Calculated properties

Crystal	Symmetry	System	Functional	Remark	Result	experiment
Cd2AsCl2	P21/c	-	HSE06	-	high-frequency dielectric constant ε∞ 5.07; refractive index 2.25; birefringence Δn 0.017; reflectance in the transparent region below the gap 0.148; electronic polarizability 17.5 Å³ per formula unit	-
Sn3GeTe4	R3m	-	r2SCAN+rVV10	-	αa (300 K) 22.0 10⁻⁶/K; coefficient of linear thermal expansion (CLTE) parallel to b at 300 K 22.0 10⁻⁶/K; c-axis CTE at 300 K -1.3 10⁻⁶/K	-
BaAgNbS4	P21/m	n-type conduction	r2SCAN + spin-orbit coupling	-	peak relaxation-time-normalized power factor at 300 K 16 ×10¹⁰ W/(m K² s); peak relaxation-time-normalized power factor at 600 K 24 ×10¹⁰ W/(m K² s); peak relaxation-time-normalized power factor at 900 K 26 ×10¹⁰ W/(m K² s)	-
Ni3PdSi4	P21/m	T/K = 300	r2SCAN	metallic, and in good metals electrons carry most of the heat; the lattice part leaves out scattering by electrons, so may be too high	electronic contribution to the thermal conductivity at 300 K (Wiedemann–Franz law) 52 W/m·K; lattice contribution to the thermal conductivity 6.2 W/m·K; κL (isotopically pure) 6.3 W/m·K; lattice thermal conductivity at a grain size of 100 nm 4.0 W/m·K; phonon thermal diffusivity Dph 2.1 mm²/s; CV per unit volume 2.88 MJ/(m³ K); heat-capacity-weighted phonon–phonon linewidth in per cent of frequency 1.4	-
SnGe3	P-4m2	-	r2SCAN	-	DOS at EF with SOC 0.03 per eV per atom	-
NH4I	P4/nmm	-	r2SCAN+rVV10	-	phonon cutoff frequency 3301 1/cm; highest long-wavelength LO phonon frequency ωLO 3301 1/cm; average phonon frequency 1232 1/cm; θD (from mean phonon frequency) 2364 K; maximum phonon gap width Δω_max 1457 1/cm; energy of zero-point lattice vibrations 229.2 meV atom⁻¹	NH4I (NaCl type, Fm-3m): Debye temperature 119 K (from elastic constants)
BaYAgSe2S	Cmcm	-	r2SCAN+rVV10	-	theoretical energy band gap 1.66 eV	-
double perovskite Ba2HoSbO6	-	-	r2SCAN	-	static dielectric constant κ 21.1	-
Na3Mg(CO3)(PO4)	P21/m	-	r2SCAN	-	centre of the most intense infrared absorption band 1427 1/cm; absolute infrared intensity of the most intense band 1000 km/mol; infrared intensity sum 6581 km/mol; highest LO frequency of the IR-active modes 1595 1/cm	-
Bi3InTa4O16	P1	n-type conduction	r2SCAN + spin-orbit coupling	-	peak relaxation-time-normalized power factor at 300 K 7.3 ×10¹⁰ W/(m K² s); peak relaxation-time-normalized power factor at 600 K 10 ×10¹⁰ W/(m K² s); peak relaxation-time-normalized power factor at 900 K 11 ×10¹⁰ W/(m K² s)	-
Na2GeS3	P21/c	hole carriers	HSE06 + spin-orbit coupling	-	Seebeck coefficient at 600 K and a carrier concentration of 1e+18 cm⁻³ 614 uV/K; Seebeck coefficient at 600 K and a carrier concentration of 1e+19 cm⁻³ 416 uV/K; Seebeck coefficient at 600 K and a carrier concentration of 1e+20 cm⁻³ 227 uV/K; Seebeck coefficient at 600 K and a carrier concentration of 1e+21 cm⁻³ 84 uV/K	-
ZnInGaTe4	I-4	T/K = 600	r2SCAN+rVV10	-	median mean free path of heat-carrying phonons 40 nm; median group velocity vg of the heat carriers 1.7 km s⁻¹; τ_median of heat-conducting phonons 22 ps	-